According to harmonic transition-state theory on RPBE//rev-vdW-DF2, the reaction Ir(C2H4)2(acac)* → Ir(C2H4)(acac)* + C2H4* on Ir(111) precovered with 15.5 Zn per nm² (1.61 nm² cell, acac: acetylacetonate) (remark: may be too fast, as any rise to the separated fragments isn't counted; the reactant is unbound in this method, so this means little) has a log10 of the forward rate constant in s⁻¹ (200 °C) of -0.8, a log10 of the forward rate constant in s⁻¹ (300 °C) of 1.9 and a log10 of the forward rate constant in s⁻¹ (400 °C) of 3.8.
According to RPBE//rev-vdW-DF2, the reaction AlH3(N(CH3)3)* → AlH3* + N(CH3)3* on Al/Ni-terminated NiAl(110) precovered with 3.7 (Cp) per nm² (slab cell with a surface area of 1.64 nm²) (remark: the layer rearranges into a higher form than its reference, and a lower one may exist; only an estimate, as no saddle converged; the reactant is unbound in this method, so this means little) has an activation barrier from the adsorbed reactant of 0.24 eV.
At the r2SCAN+rVV10 with HSE06 band edges level, interstitial Cu in stibnite Sb2S3 (space group Pnma) (remark: a lower state may be missing; a charge may not be stable) shows a highest stable charge of 3 e.
According to HSE06-D3(BJ)//r2SCAN+rVV10, the reaction O-Sn(iPr)(NMe2)2* + H2O → O-Sn(iPr)(NMe2)(OH)* + HNMe2 (co-reactant's ligand exchange; following O-H* + Sn(iPr)(NMe2)3 → O-Sn(iPr)(NMe2)2* + HNMe2; the grafted Sn is bonded to one O of the surface) on hydroxylated rutile SnO2(110) at terminal and bridging OH coverages of 4.7 and 4.7 per nm² (in-plane supercell area 1.29 nm²) (remark: not checked against measurements; charge probably enters the slab's conduction band, so it's sensitive to the k-mesh and method; sensitive to the slab's thickness) has a reaction energy (from the separated reactants to the separated products, at the best site found) of -0.33 eV.
At the r²SCAN level, an In atom (bonded to 5 O; to 6 O without the defect; 2.23 Å from the defect) at an O vacancy (charge +2; the missing O was bonded to 2 In and 2 Ga; nearest metals In at 2.1 Å, Ga at 2.2 Å, In at 2.2 Å, Ga at 2.5 Å and Ga at 3.7 Å) in amorphous indium-gallium oxide (2:1 In:Ga) (remark: not checked against measurements; a learned potential made the glass; without the cell's charged background, about 0.2 eV higher per unit of positive charge; with the core hole its sign may differ) shows an initial-state In 1s binding-energy shift (relative to its element's mean in the defect-free film) of 0.50 eV and an initial-state In 1s binding-energy shift (relative to the same atom without the defect) of 0.67 eV.
At the HSE06 on r2SCAN geometries level, P-4m2 GaAlAs2 with 6.8×10²⁰ Si atoms/cm³ occupying 3.12% of the As positions (ordered alloy, neutral dopants in a periodic supercell, undoped r2SCAN lattice parameters, without SOC) (remark: not checked against measurements) shows an energy of the conduction valley at Γ relative to the band edge (undoped host) of 0.051 eV, a change on doping in the energy of the conduction valley at Γ relative to the band edge of 0.021 eV, an energy of the conduction valley at 0.94 of the way from Γ to M relative to the band edge (undoped host) of 0.254 eV and a change on doping in the energy of the conduction valley at 0.94 of the way from Γ to M relative to the band edge of -0.013 eV.
According to harmonic transition-state theory on optB88-vdW//rev-vdW-DF2, bond scission SiH3N(CH3)2* → SiH2N(CH3)2* + H* on Ru/Si-terminated CsCl-structure RuSi(110) bearing 4.1 coadsorbed N(CH3)2 per nm² (slab cell with a surface area of 0.97 nm²) (remark: the same calculation in rev-vdW-DF2 missed its lab check on clean surfaces' barriers; the surface itself rearranges; the layer rearranges into a higher form than its reference, and a lower one may exist; an earlier saddle may be higher; may be too fast, as any rise to the separated fragments isn't counted) has a log10 of the reaction probability per collision from the gas (300 °C, if the layer doesn't block it) of 0.0.
According to RPBE, interstitial boron at the coincidence interface joining Si-terminated CoSi2(111) and N-terminated WC-type TaN(0001) (solute coverage 1 atom per 0.86 nm², 7:12 coincidence cell, 10.9° rotation, TaN strained -2.2% and -2.2%) (remark: the same calculation in r2SCAN missed its lab check; an idealized interface, with no sites tried inside the TaN; it's nearly two separate defects in one place; a lower structure may exist; the clean interface may be only metastable; on the faces it's nearly two separate defects; the conductor would break within itself first; the fracture surfaces are metastable) has a Rice-Wang change in the work of separation per solute atom (negative if embrittling) (solute on the CoSi2 fracture surface) of 0.89 eV.
At the PBEsol on r2SCAN geometries level, the recoil ejection of P from the surface of bare (110)-oriented InP surface (P knocked outward at 0° to the surface normal, starting 0.01 Å below the highest atom, 3 P-In bonds to the substrate, 1.47 nm² supercell at 0 K) (remark: not checked against measurements) shows a frozen-atom removal energy (to take neutral P far away with every atom frozen) of 5.66 eV.
At the rev-vdW-DF2//r2SCAN+rVV10 level, the reaction O-H* + Mg(EtCp)2 → O-Mg(EtCp)* + EtCpH (first ligand exchange) on hydroxylated α-Al2O3(0001) (15.3 bridging OH nm⁻²) (A_cell = 1.37 nm²) (remark: not checked against measurements) shows a reaction energy (from the separated reactants to the separated products) of -1.32 eV, a reaction energy (from the separated reactants to the separated products, at the best site found) of -1.37 eV, a reaction energy (from the separated reactants to the adsorbed products, before desorption) of -1.91 eV and a desorption energy of the gaseous product of 0.59 eV.
At the harmonic transition-state theory on rev-vdW-DF2 level, the dissociation step *CHC → *CH + *C on the (110) facet of RuAl terminated by both Al and Ru (remark: this method missed its lab check on barriers) shows a log10 of the forward rate constant in s⁻¹ (200 °C) of 1.0, a log10 of the forward rate constant in s⁻¹ (300 °C) of 3.1, a log10 of the forward rate constant in s⁻¹ (400 °C) of 4.6 and a log10 of the backward rate constant in s⁻¹ (300 °C, per site at unit coverages) of -1.8.
According to ωB97M-V/SMD//B3LYP-D4, the aqueous cleavage of the Si-H bond of Si-H on the dimer of a nine-atom cage cut from Si(100) and capped with H (a cluster model of silicon) by acid hydrolysis with H3O⁺ (direct mechanism with no adduct intermediate, 3 additional explicit waters, etchant concentration 1 mol/L) (remark: this method missed its lab check; probably too high, as the hydronium must stay beside the bond) has a Gibbs energy of the reactant complex relative to the separated reactants (25 °C) of 33.6 kJ/mol, a Gibbs energy of the transition state relative to the separated reactants (Si-O forms, Si-H breaks and H transfer, 25 °C) of 175.3 kJ/mol and a Gibbs energy of the product complex relative to the separated reactants (25 °C) of -0.6 kJ/mol.
According to PBEsol on r2SCAN+rVV10 geometries, Sc_Zn substitutional defect at the 180° DW on (21-30) in wz-ZnO (IDB*, kink density 1 per 2.5 cells, wall displacement via kink migration, charge +1, wall coverage one defect per 89 Å²) (remark: not checked against measurements) has a barrier for the same area of wall without the defect of 0.482 eV.
According to PBEsol on rescaled r2SCAN geometries, a freestanding 0.2 nm (100) film of triniobium aluminide (space group #223) (thickness 1 atomic layer(s), Al/Nb surfaces on both sides) (remark: functionals differ widely on its moments) has a largest atomic magnetic moment of 0.25 μB, a lowest atomic magnetic moment (negative if opposed to the largest) of 0.00 μB and a net sum of the atomic magnetic moments (per 3-atom cell) of 0.49 μB.
According to scalar-relativistic r2SCAN, an isolated neutral Os–Hg atom pair (lowest-lying electronic state obtained) has a highest occupied orbital energy (0.45 Å apart) of -3.69 eV, a highest occupied orbital energy (0.5 Å apart) of -4.80 eV, a highest occupied orbital energy (0.6 Å apart) of -5.15 eV, a highest occupied orbital energy (0.7 Å apart) of -5.75 eV, a highest occupied orbital energy (0.8 Å apart) of -5.54 eV and a highest occupied orbital energy (0.9 Å apart) of -5.21 eV.
According to LAK on r2SCAN geometries, an In atom (bonded to 6 O; 3.13 Å from the defect) at an O vacancy (charge +2; the missing O was bonded to 4 In; nearest metals In at 2.1 Å, In at 2.4 Å, In at 2.6 Å, In at 3.1 Å and In at 3.1 Å) in amorphous In-Zn oxide (In:Zn = 5:1) (remark: such values missed their lab check, which had only other elements; a learned potential made the glass) has a quadrupole coupling C_Q of ¹¹⁵In of 211 MHz.